DFT results

clean W(110), O atom (in ClOW; bonded to W, and to W of the surface) of reacted WOCl4 (split into ClOW (on W) and 3 × Cl (on W)), surface concentration Γ = 0.88 nm⁻² by PBEsol ΔSCF on r2SCAN+rVV10 geometries (remark: not checked against measurements; other products may be lower) → ΔBE(O 1s) vs. O bonded to W in WOCl4(g) (adsorbate-free surface work function Φ added) -3.68 eV
a-GaZnO (Ga:Zn = 5:1), hydroxyl's O at interstitial H (charge +1) by LAK ΔSCF on r2SCAN geometries (remark: a learned potential made the glass; without the cell's charged background, about 0.2 eV higher per unit of positive charge; some sites include a lasting rearrangement of the glass) → average O 1s chemical shift from the mean oxygen binding energy in the defect-free film (33 sites) 1.53 eV, E_b(O 1s, lowest of 33 sites) − E_b(O 1s, defect-free film mean) 0.71 eV, highest O 1s core-level shift among 33 sites, relative to the mean O 1s binding energy of the defect-free film 2.55 eV, mean shift in O 1s core-electron binding energy (ΔCEBE) across the 24 sites whose first coordination shell is 2 Ga, measured from the O average in the defect-free film 1.59 eV, ΔBE(O 1s) vs. the defect-free film's O mean, avg. of the 3 sites bonded to 2 Ga + 1 Zn 1.42 eV, ΔBE(O 1s) vs. the defect-free film's O mean, avg. of the 4 sites bonded to 1 Ga + 1 Zn 1.27 eV
clean Ni(111), O atom (in C5MoO5; bonded to C, and to Ni of the surface; one of 2 alike) of reacted Mo(CO)6 (split into C5MoO5 (on Ni) and CO (on Ni)), surface concentration Γ = 1.20 nm⁻² by r2SCAN ΔSCF on r2SCAN+rVV10 geometries (remark: not checked against measurements; other products may be lower) → core-level shift (CLS) of O 1s, after addition of the surface's pre-adsorption work function, with respect to O bound to C in the free hexacarbonylmolybdenum(0) molecule -3.88 eV, initial-state part of the O 1s shift (relative to O bonded to C in gaseous hexacarbonylmolybdenum, after adding the adsorbate-free surface's work function) -0.75 eV, final-state (screening) part of the O 1s shift (relative to O bonded to C in gaseous hexacarbonylmolybdenum, after adding the adsorbate-free surface's work function) -3.13 eV
bare Cu2O(111), O atom (bonded to C, and to Cu of the surface) of intact adsorbed HCOOH, coverage 0.81 per nm² by r2SCAN ΔSCF on r2SCAN+rVV10 geometries (remark: not checked against measurements; another termination may be more stable; the surface is metastable, as it has a lower form; partly dissociated, with a bond stretched by over 18%; includes a rearrangement of the slab) → O 1s XPS chemical shift referenced to the O atom bonded to C in the free HCOOH molecule -1.08 eV, initial-state contribution to the oxygen 1s chemical shift from oxygen bonded to carbon in HCOOH vapour 1.34 eV, final-state effect on the O 1s core-electron binding energy shift from O bonded to C in gaseous HCOOH -2.42 eV